DFT results

tetragonal LaLuAl2O6 [P4/mmm], at 10 GPa; DFT-LDA; calculated lowest direct band-gap energy E_dir: 3.616 eV
ferroelectric lithium niobate, -3% strain along [1-100], no Poisson relaxation; HSE06@PBE; calculated lowest direct band-gap energy E_dir: 5.554 eV [expt.: unstrained LiNbO3 (R3c): smallest direct gap 4.3 eV (single crystal, 298 K, direct transition)]